orthorhombic Co2Y3Si7 (No. 38) / r²SCAN / net spin moment 0.00 μ_B/atom
monoclinic CsFeSe2O8 (No. 12) / r2SCAN+U / net spin moment 0.00 μ_B/atom
orthorhombic CdAcCsTe3 (No. 63) / r²SCAN / net spin moment 0.00 μ_B/atom
tetragonal BiCaRb (No. 129) / r²SCAN / net spin moment 0.00 μ_B/atom
Eu3PbO (Pm-3m) / r2SCAN+rVV10 / net spin moment 4.20 μ_B/atom
Y3Cu3Sb4 (I-43d) / r2SCAN+rVV10 / net spin moment 0.00 μ_B/atom
thortveitite-type In2Si2O7 / r²SCAN / net spin moment 0.00 μ_B/atom
orthorhombic HfBaF6 (No. 18) / r2SCAN+rVV10 / net spin moment 0.00 μ_B/atom
CaNi2Si5 (P4mm) / r²SCAN / net spin moment 0.00 μ_B/atom
ThCr2Si2-type Co2LaP2 / GGA-PBE / net spin moment 0.18 μ_B/atom; vs lab value: saturation moment per atom = 0.16 μB
Ba3BiAs (R-3) / r²SCAN / net spin moment 0.00 μ_B/atom
rhombohedral Sc2BPS6 (No. 146) / r2SCAN+rVV10 / net spin moment 0.00 μ_B/atom
cubic CuCo2V (No. 225) / r²SCAN / net spin moment 0.00 μ_B/atom
CaMn3Al4O12 (Im-3) / r2SCAN+U / net spin moment 0.55 μ_B/atom
cubic LuRb2CsCl6 (No. 225) / r2SCAN0 / net spin moment 0.00 μ_B/atom
monoclinic Fe3Li3Te2O12 (No. 3) / r²SCAN / net spin moment 0.00 μ_B/atom
hexagonal BeV2B3 (No. 194) / r²SCAN / net spin moment 0.00 μ_B/atom
hexagonal Cu6LaCa2 (No. 191) / r²SCAN / net spin moment 0.00 μ_B/atom
tetragonal MnTh2As2O2 (No. 115) / r²SCAN / net spin moment 0.00 μ_B/atom
hexagonal GaKSiO4 (No. 173) / GGA-PBE / net spin moment 0.00 μ_B/atom
trigonal Ga2BaGe2 (No. 164) / r²SCAN / net spin moment 0.00 μ_B/atom
Rb2KAu7 (R3m) / r²SCAN / net spin moment 0.00 μ_B/atom
FeAlAs2O8 (Pmmm) / r2SCAN+U / net spin moment 0.00 μ_B/atom
monoclinic LaCs3F6 (No. 14) / GGA-PBE / net spin moment 0.00 μ_B/atom
trigonal GaTeCl (No. 156) / r2SCAN+D4 / net spin moment 0.00 μ_B/atom
hexagonal Al2Mn6ScGe4 (No. 191) / r²SCAN / net spin moment 0.00 μ_B/atom
GaPO4 (I-4) / GGA-PBE / net spin moment 0.00 μ_B/atom
Ga2SnBr8 (C2/m) / rev-vdW-DF2 / net spin moment 0.00 μ_B/atom
rhombohedral Bi3Sn3Au2Mg (No. 160) / r²SCAN / net spin moment 0.00 μ_B/atom
monoclinic Hg2Na10S7 (No. 5) / r²SCAN / net spin moment 0.00 μ_B/atom
orthorhombic HgAuCs (No. 62) / r²SCAN / net spin moment 0.00 μ_B/atom
CaCo2Si2 (I4/mmm) / GGA-PBE / net spin moment 0.00 μ_B/atom